Within HISS, Tc$_{Mg}$ in B1 MgO (net spin 2 μB at charge +1 and 1 μB at charge 0) (remark: such values missed their lab check) is found to have a vertical photoluminescence energy for electron capture at charge +1 of 1.82 eV, an E$_{abs}$ for electron photoemission to the conduction band from q = 0 (vertical) of 4.37 eV, a vertical transition energy for radiative hole capture, initial charge state 0 of 3.44 eV and a vertical optical ionization energy, hole to the valence band, initial charge state +1 of 5.99 eV.